- Ge3Bi2S6 (space group R3m): r²SCAN calculated band-gap energy 0.00 eV
- NbZnIn2 (space group P4/mmm): r²SCAN+SOC formation energy per atom 0.02 eV atom⁻¹
- Mg4ZnCdO6 (space group C2/m): r²SCAN average volume per atom 10.0 Å^3/atom
- Cs2HgBr (space group Cmcm): GGA-PBEsol shear modulus (VRH average) 3.91 GPa, VRH-averaged elastic modulus E 10.12 GPa, Hill-averaged Poisson ratio 0.295, longitudinal wave velocity of the polycrystalline aggregate 1.699 km s⁻¹, transverse wave speed c_T in a polycrystalline solid 0.915 km s⁻¹, Debye temperature from elastic constants 83.33 K
- Na2YBiO4 (space group P2/m): GGA-PBEsol (remark: without LO-TO splitting) highest Γ-point phonon frequency 469 cm⁻¹
- Zn2PtAg (space group P4/mmm): HSE average volume per atom 15.2 Å^3/atom
- SrMg2PAs (space group P3m1): GLLB-SC electron band mass 0.41 m_0
- BaMoBiO6 (space group P312): r²SCAN average volume per atom 16.6 Å^3/atom
- HfCuSn (space group P63mc), +2% uniaxial strain along [1-100]: r²SCAN average volume per atom 18.5 Å^3/atom
- Rb3TaTe2Po2 (space group Fmm2): MVS reciprocal of the direction-averaged inverse hole effective mass 0.857 m_0
- CsCdSb (space group P63/mmc): HSE formation energy per atom -0.47 eV atom⁻¹
- HfAu5 (space group P-62m): r²SCAN calculated band-gap energy 0.00 eV
- TiMoN (space group P4/nmm): HSE average volume per atom 11.6 Å^3/atom
- Cs3Rb5Te4 (space group Pm): GGA-PBEsol ε_∞ (isotropic average) 4.176, zero-frequency electronic refractive index (directional average) 2.044
- SnAuAgIn (space group I-4m2): HISS (remark: without LO-TO splitting) highest Γ-point phonon frequency 139 cm⁻¹
- Li2SrTe2 (space group P-3m1): PET-OMat-S (machine-learned potential) shear modulus (VRH average) 18.96 GPa, VRH-averaged elastic modulus E 46.57 GPa, single-crystal elastic constant C11 51.99 GPa, single-crystal elastic constant C12 15.73 GPa, single-crystal elastic constant C13 15.83 GPa, single-crystal elastic constant C33 58.22 GPa